DFT-r2SCAN run on Sc4Au3In intermetallic (space group R-3m, no. 166), pressure: 3 GPa finished: lowest optical phonon at the zone centre (negative if imaginary) = 24.48 cm⁻¹
SevenNet-l3i5 (machine-learned potential) run on antiperovskite Gd3AlC finished: lowest optical phonon at the zone centre (negative if imaginary) = 70.18 cm⁻¹
DFT-PBEsol run on V5Pd intermetallic (space group Cmmm, no. 65), uniaxial strain ∥ [001]: -1.5% (remark: without LO-TO splitting) finished: top optical phonon = 293 cm-1
DFT-PBEsol run on Li2ZrGeN2O2 (space group Pmm2, no. 25) finished: highest zone-centre vibration of the computed cell = 684.2 cm⁻¹